* Cs3Sc8Th3S16 (R-3m), (0001) surface: PBEsol surface energy 0.3 J/m²